First-principles data

## Im-3m Fe(110) contact to F-43m BAs(110)
r2SCAN+rVV10 with HSE06 band edges results
remark: this method failed a lab check: a barrier's change between two metals on one substrate
n-type Schottky barrier height: 1.12 eV
p-type Schottky barrier height: 0.636 eV

## P6_3/mmc Co(0001) contact to Fm-3m MgO(100)
r2SCAN+rVV10 with HSE06 band edges results
remark: this method failed a lab check: a barrier's change between two metals on one substrate
n-type Schottky barrier height: 3.56 eV
p-type Schottky barrier height: 3.13 eV

## F-43m GaAs(111)A/R-3m TlErS2(0001) stack, fit 2
r2SCAN+rVV10 results
interface separation energy: 0.308 J m-2
shortest interatomic distance across the interface: 2.84 Å
interface dipole potential: 0.286 eV

## CaSi on In2AsP(001)
r²SCAN results
areal energy density of the interface: -0.459 J m-2

## graphite/ZrSe2 monolayer
r2SCAN+rVV10 results
Wad (unrelaxed): 0.292 J m-2
interlayer distance: 3.46 Å
work function Φ of the contact: 4.42 eV
shift of the vacuum level caused by the 2D overlayer: 0.763 eV

## CaSnO3/AgNbO3 on Sr0.5Ca0.5HfO3(001)
a dielectric-dependent hybrid + SOC results
VBO (CaSnO3 − AgNbO3): -1.50 eV
computed Eg(CaSnO3): 4.61 eV
computed Eg(AgNbO3): 2.21 eV

## Rh(001) on SnO2-ended BaSnO3(001)
r2SCAN+rVV10 with HSE06 band edges results
n-type Schottky barrier height: 0.533 eV

## trigonal CRe2V2 (space group #164)
r²SCAN results
average volume per atom: 12.2 Å³ per atom